DFT results

LAK on r2SCAN geometries predicts that a Zn atom (neighbours O at 1.89, 1.94, 2.07, 2.19 and 2.37 Å; nearest metal Ga at 2.92 Å; 3.93 Å from the defect) at interstitial H (charge 0; as H on metal; nearest metals Zn at 1.7 Å, Zn at 1.8 Å, Ga at 3.1 Å, Zn at 3.4 Å and Ga at 3.6 Å) in low-density a-InGaZnO$_4$ (ρ = 5.53 g/cm³) (remark: a learned potential made the glass; the structure isn't a minimum in HSE06; the isotropic part lacks core polarization; this form is never the stable one in HSE06) has a Fermi contact term a$_{iso}$ for ⁶⁷Zn of -14.3 MHz, a ⁶⁷Zn hyperfine principal value (smallest in magnitude) of -11.2 MHz, a principal ⁶⁷Zn hyperfine coupling constant of intermediate magnitude of -12.9 MHz and a ⁶⁷Zn hyperfine tensor eigenvalue of greatest magnitude of -18.6 MHz.
LAK on r2SCAN geometries gives a Zn atom (neighbours O at 1.95, 1.98 and 2.04 Å; H at 1.69 Å; nearest metal Zn at 2.74 Å; 1.69 Å from the defect) at interstitial H (charge 0; as H on metal; nearest metals Zn at 1.7 Å, Zn at 1.7 Å, Ga at 2.9 Å, Zn at 3.0 Å and Zn at 3.1 Å) in amorphous Ga-Zn oxide (Ga:Zn = 1:5) (remark: a learned potential made the glass; the structure isn't a minimum in HSE06; the isotropic part lacks core polarization; this form is never the stable one in HSE06) a Fermi contact term a$_{iso}$ for ⁶⁷Zn of 5.7 MHz, a ⁶⁷Zn hyperfine principal value (smallest in magnitude) of 0.5 MHz, a principal ⁶⁷Zn hyperfine coupling constant of intermediate magnitude of -2.4 MHz and a ⁶⁷Zn hyperfine tensor eigenvalue of greatest magnitude of 19.0 MHz.